{"compound": "gaseous InBr3(thf)⁺", "system": "doublet, cation of: tribromo(tetrahydrofuran)indium", "method": "ωB97X-D3(BJ)", "largest Br–In–O bond angle [deg]": 108}